| compound | symmetry | system | functional | remark | result |
|---|---|---|---|---|---|
| Ru4CuAl5 | - | thin film exposing the (110) face, ~9 Å thick ({310} of the parent cubic lattice), outermost Ru replaced by Ni | PBEsol | - | vacuum work function 4.4 eV |
| Sr2Rh4ZnGa3 | C222 | Tl substituting for Ga (4-fold site), 1 in 9 | r2SCAN | - | length of lattice vector a 6.196 Å; length of lattice vector b 6.198 Å; c 10.02 Å; average of the 4 shortest interatomic distances from the doping site 2.709 Å; volumetric strain based on volume per atom 1.694 % |
| Ti2In3 | P4/m | - | HSEsol | - | theoretical VBM–CBM gap 0.0 eV |
| FePt3Ni2 | Cmmm | neutral Ni-on-Fe antisite, 36-atom cell | HSE06 | doubtful: the cells may be in different spin or electronic states, so their differences needn't come from the stated change | density of electronic states g(E) within roughly 0.4 eV on either side of the Fermi level 0.281 states/eV per atom; spin polarization near the Fermi level -26.24 %; net spin magnetic moment per cell 39.97 μ_B; maximum local spin moment 3.688 μ_B |
| GeSiCSn | Cm | In_Ge (site 1 of 3), site fraction 1/6 | HSE06 | - | density of electronic states g(E) within roughly 0.4 eV on either side of the Fermi level 0.064 states/eV per atom |
| Mg2Ir5GaB2 | P4/mbm | Zn_Ga, site fraction 1/4 | rev-vdW-DF2 | - | density of electronic states g(E) within roughly 0.4 eV on either side of the Fermi level 0.323 states/eV per atom |
| Ga2SeS | - | neutral S-on-Ga antisite (next to 1 Ga, 2 S and 1 Se) in a sheet, 32-atom cell | HSE06 | doubtful | electron affinity 5.0 eV |
| Zn2SnGeAs4 | I-4 | (100) face, thickness t = 11.5 Å | PBEsol | - | valence band maximum below the vacuum level 5.0 eV |